Q: What does PBEsol give for GaAsO₄ (Cmmm) (on the lattice of AlAsO4)?
A: The lowest q = 0 optical phonon frequency ν_opt (minus sign if imaginary) is 77.79 cm^-1, the average high-frequency dielectric constant is 4.367 and the long-wavelength index of refraction (isotropic average) is 2.090.

Task: estimate the PBEsol+D4 result for AlB₄P₅ (R3m).
Answer: volume 12.8 A^3/atom